DFT results

We ran HSE06 + spin-orbit coupling on As2Se2S in C2/m and found that its intrinsic electrical conductivity divided by the relaxation time at 600 K is 6.4e-05 ×10¹⁸ per Ω m s and its intrinsic electrical conductivity divided by the relaxation time at 900 K is 0.0058 ×10¹⁸ per Ω m s.